{"formula": "G-phase V6Ni16Si7", "case": "(111) surface", "xc": "r²SCAN", "surface energy γ [J m⁻²]": 2.27}
{"formula": "Sc2Ge2O7", "sg": "P21/c", "case": "(010) surface", "xc": "r²SCAN", "surface energy γ [J m⁻²]": 1.02}